Within PBEsol, the band of the Si-O stretch of OH bonded to Si (mixed with the motion of the slab's own bonds; the lower in wavenumber of 2 such; one mode per cell) at the reacting site before the step O-H* + SiMe3Cl → O-SiMe2Cl* + CH4 on amorphous SiO2 surface carrying 4.1 × 10¹⁴ OH/cm² (1.5 nm² cell) (remark: one small patch, and a learned potential made the glass) is found to have an average length of the stretching bonds of 1.646 Å. Yttrium-site molybdenum in bixbyite yttrium(III) oxide (on the 8a site with 6 O neighbours at a mean 2.28 Å) was studied in DD-RSH-CAM (remark: the carriers may be the host's own; a charge may not be stable), where its lowest stable charge state q equals -1 e. An interstitial arsenic atom in 3C-carborundum (F-43m) (charge +1, 2 unpaired electrons) was studied in HSE06 (partly with r²SCAN force constants) + T-matrix (remark: not checked against measurements; the defect's scattering is probably a little low; a weak resonance can come from the cell's size; leaves out scattering by the defect's spin or reorientation; rough, as a distortion around the defect is nearly unstable), where its frequency of resonant phonon scattering equals 4.0 THz. a free-standing (001) slab of tetragonal (P42/nmc) ZrO2 with 4 cation layers (indexed on a 3.6 × 3.6 × 5.2 Å cell, in-plane lattice relaxed, with areas as cut, bare) was studied in r²SCAN+rVV10 (remark: not checked against measurements; the film left that phase as it relaxed, and what it became depends on the search), where its mean surface M–(μ_2-O) bond distance equals 1.98 Å, its average q_Bader of surface O bound to 2 cations equals -1.24 e, its mean surface M–(μ_4-O) bond distance equals 2.22 Å and its average q_Bader of surface O bound to 4 cations equals -1.37 e.